First-principles data

orthorhombic barium holmium palladium oxide (BaHo2PdO5) (Pnma) | DFT-r2SCAN | density 8.53 g/cm³
L10 CoPt (P4/mmm) | DFT-r2SCAN | density 15.79 g/cm³ | energy above competing phases 3 meV/atom | cohesive energy 5.31 eV/atom | states at Fermi level 0.70 per eV per atom; vs experiment: CoPt (phase not stated): density 15.7 g/cm³ (X-ray density)
orthorhombic titanium tin oxide (TiSn3O8) (Pmm2), non-spin-polarized | DFT-r2SCAN | density 6.27 g/cm³ | cohesive energy 5.31 eV/atom
triclinic Pb7Bi4Te11Se2 (P-1) | r2SCAN+rVV10 | density 7.59 g/cm³ | energy above competing phases 41 meV/atom | cohesive energy 3.09 eV/atom
Y4RuGe8 (P-1) | DFT-r2SCAN | density 6.47 g/cm³ | energy above competing phases -42 meV/atom | cohesive energy 4.88 eV/atom | states at Fermi level 0.40 per eV per atom
Sc2GeSe4 (R-3m) | r2SCAN+D4 | density 4.76 g/cm³ | energy above competing phases 98 meV/atom
orthorhombic Mg4BeSi10O25 (Cmme) | DFT (LDA) | density 2.36 g/cm³ | energy above competing phases 51 meV/atom
tetragonal YSb2O4Cl (P4212) | DFT-r2SCAN | density 5.36 g/cm³ | energy above competing phases -39 meV/atom | cohesive energy 4.97 eV/atom